| crystal | symmetry | system | functional | remark | result | experiment |
|---|---|---|---|---|---|---|
| HInO₂(100) slab | #31 | 11.7 Å film | revPBE+D3(BJ) | - | VBM depth below vacuum 6.06 eV | - |
| WO2 | P63/mmc | neutral W vacancy, 24-atom cell | revTPSS | - | calculated HOMO-LUMO energy gap ΔEHL 0.000 eV | - |
| Mo₂S₃Se | #12 | - | GLLB-SC | - | hole eff. mass (directional harmonic avg.) 0.796 mₑ | - |
| Janus SSeSn | #156 | 2D sheet, 1 layer | LDA | - | cleaving energy 0.20 J/m^2 | - |
| CaGaN | #129 | substitutional Zr on the Ca site, 1 in 8 | PET-OMat-S (machine-learned potential) | - | substitution energy -1.68 eV | - |
| Ge₂Ni₂Sr(100) slab | #139 | 6.3 Å film | PBEsol | - | work function Φ 3.74 eV | - |
| cubic GeMg₂ | - | neutral vacant Mg site, 24-atom cell | AM05 | - | net spin magnetization integrated over the cell 0.006 μB; highest spin magnetic moment among all atomic sites 0.001 μB | - |
| Al₅V₂(100) slab | #127 | 9.0 Å film | PBEsol | - | work function Φ 4.24 eV | - |
| GeN₄Si₂ | #1 | neutral interstitial Ge, 28-atom cell, from the pure elements | r²SCAN | - | E_form 5.09 eV | - |
| F₆NiRb₂(110) slab | #225 | 5.9 Å film | PBEsol | - | VBM depth below vacuum 7.67 eV | - |
| In3Al3Sb2P2As2 | Cm | - | PBEsol | - | E_form -0.23 eV atom⁻¹ | - |
| Hf₃S₅Se | #146 | 2D sheet, 3 layers | PBE+D3(BJ) | - | cleaving energy 0.42 J/m^2 | - |
| HfZrCrN3 | I4mm | - | PET-OMat-S (machine-learned potential) | - | elastic stiffness coefficient c44 99.29 GPa; VRH Poisson's ratio 0.266; polycrystalline longitudinal sound velocity 6.671 km s⁻¹; polycrystalline shear wave velocity 3.764 km s⁻¹; θD from the mean sound velocity 558.5 K | - |
| CNTiZr | #160 | substitutional B on the C site, 1 in 7 | r²SCAN | - | substitution energy 1.08 eV | - |
| vacancy-ordered double perovskite Cl₆Cs₂Pb(111) slab | - | 18.8 Å film | PBEsol | doubtful: it includes the strain energy of another functional's geometry | specific surface energy 0.06 J/m^2 | - |
| CdI2-type Cl₂Mg | - | substitutional Se on the Cl site, under +1% of biaxial strain in the (0001) plane, 1 in 36 | rVV10 | - | substitution energy 3.42 eV | - |
| As₄OsRu(110) slab | #10 | 10.6 Å film | PBEsol | - | work function Φ 4.89 eV | - |
| CN₃Ti₄ | #65 | neutral vacant N site (site 1 of 2), 32-atom cell | r²SCAN | - | mean density of states in a window of roughly ±0.4 eV centred on EF 0.352 states/eV per atom | - |
| MgO₂Zn(112̄0) slab | #156 | 4.9 Å film | r2SCAN+rVV10 | doubtful: it includes the strain energy of another functional's geometry | specific surface energy 1.53 J/m^2 | - |
| L10 GaTi(110) slab | #123 | 15.7 Å film | revPBE | - | calculated electronic band gap 0.00 eV | - |
| rock-salt AgBr | Fm-3m | - | r²SCAN | - | total (electronic + ionic) dielectric constant 12.4 | static permittivity = 13.1 (rock-salt, at 1 MHz) |
| Si₆Ta₂W(001) slab | #21 | 6.5 Å film | PBE | - | calculated electronic band gap 0.00 eV | - |
| MoSiZr | #69 | neutral vacant Mo site, 24-atom cell | LDA | - | mean density of states in a window of roughly ±0.4 eV centred on EF 0.690 states/eV per atom | - |
| AlO₃Y | #74 | neutral vacant Y site, 40-atom cell, from the pure elements | SevenNet-0 (machine-learned potential) | - | E_form 11.56 eV | - |
| GeSiO4 | I41md | (110) surface, 8.7 Å film | PBE | - | specific surface energy 0.81 J/m^2 | - |
| Ge | P43212 | (001) surface, 7.2 Å film, hydrogen-capped | r²SCAN | - | VBM depth below vacuum 5.37 eV | - |
| AlNbO₄ | #119 | neutral Nb on the Al site, 30-atom cell | HSE03 | - | calculated max. energy gap near EF 3.076 eV; calculated HOMO-LUMO energy gap ΔEHL 0.000 eV | - |
| Ge₃Si₅Ti₄ | #5 | - | r²SCAN | - | cell length a 4.875 angstrom; length of lattice vector b 8.381 angstrom; unit cell dimension c 8.611 angstrom | - |
| MoTe₂ | - | neutral vacant Te site (site 2 of 2) in a sheet, 36-atom cell | PBE | - | thickness between the outermost atoms 4.162 angstrom; average nearest-neighbor outward relaxation at the defect site 0.092 angstrom; greatest distance moved by any host atom 0.136 angstrom | - |
| Mo₂N₄TaW | #156 | neutral Mo on the W site, 32-atom cell | PBE | - | mean density of states in a window of roughly ±0.4 eV centred on EF 0.321 states/eV per atom | - |
| MgSi | P-1 | - | PBEsol | - | cell length a 4.354 angstrom; length of lattice vector b 6.200 angstrom; unit cell dimension c 8.884 angstrom | - |
| NbW₂(100) slab | #139 | 6.4 Å film | PBEsol | - | mean density of states in a window of roughly ±0.2 eV centred on EF 0.922 states/eV per atom | - |